1. Co2 Nb1 Pb1 [Fm-3m, cubic]: DFT (r2SCAN) enthalpy of formation 0.18 eV/atom
2. Mg1 Sr2 Te3 [P-3m1, trigonal], P3m1-ordered, unlike-pair fraction 17%: SevenNet-0 (machine-learned potential) enthalpy of formation -1.42 eV/atom
3. Ge7 Si1 [P-4m2, tetragonal]: DFT-PBEsol calculated min. direct gap 0.318 eV
4. YLuMg2P2O2 [P2/m]: DFT (r2SCAN) enthalpy of formation -2.21 eV/atom
5. As1 Ca2 P1 Pb1 Sn1 [P4mm, tetragonal]: DFT (r2SCAN) calculated band-gap energy 0.00 eV
6. Am2 Br1 Cl1 O2 [P4mm, tetragonal], under biaxial strain of +2% in the (100) plane: hybrid DFT (HSE06) maximum atom-resolved spin moment 5.976 μ_B
7. Al5 Cu3 Ru1 [I-4m2, tetragonal], uniaxial strain ε = +2.4% along [100]: PBEsol+DMFT largest long-lived d-shell local moment in the paramagnetic state 0.255 μ_B, largest instantaneous d-shell moment m_inst 1.524 μ_B, ratio of the quasiparticle effective mass to the band mass 1.150
8. O4 Ti1 V1 [Pmn21, orthorhombic]: DFT (r2SCAN) polycrystalline P-wave velocity 5.908 km s⁻¹, polycrystalline shear wave velocity 3.410 km s⁻¹, θD from elastic constants 507.3 K
9. As2 Ga5 P2 Sb1 [R3m, rhombohedral]: HSEsol calculated min. direct gap 0.488 eV
10. S6 W5 [P-31c, trigonal]: DFT (r2SCAN) enthalpy of formation -0.19 eV/atom
11. Hg1 Se3 Te1 Zn3 [P3m1, trigonal]: PET-OMat-S (machine-learned potential) enthalpy of formation -0.49 eV/atom
12. C1 Fe2 Ga1 [P-6m2, hexagonal], under biaxial strain of -2% in the (10-10) plane: DFT-PBEsol magnetization M 0.00 μB/atom
13. Al1 As3 B1 Ga1 [Cm, monoclinic]: SCAN enthalpy of formation -0.24 eV/atom
14. In5 Sn2 [C2/m, monoclinic], uniaxial strain ∥ [100]: +1.5%, transverse dimensions constant: MACE-MPA-0 (machine-learned potential) (remark: doubtful: it relaxed to a cell whose proportions differ from the given one's by over 8%) strain-induced change in total energy 0.776 meV atom⁻¹, uniaxial stress (+ tensile, − compressive) 0.581 GPa
15. Au1 H6 Na1 Rb2 [I4/mmm, tetragonal]: DFT (r2SCAN) bulk elastic modulus 14 GPa
16. B2 Ni1 O6 Si1 [R-3, rhombohedral]: CHGNet 0.3.0 (machine-learned potential) c44 43.65 GPa, ν_VRH 0.275, polycrystalline P-wave velocity 7.870 km s⁻¹, polycrystalline shear wave velocity 4.385 km s⁻¹, θD from elastic constants 716.0 K